First-principles data

Fm-3m Pt(110) on P21/m Bi2In4S9(001) was studied in r²SCAN+rVV10 (remark: this method failed a lab check: work of separation), where its ideal work of separation (W$_{sep}$) equals 2.09 J m-2.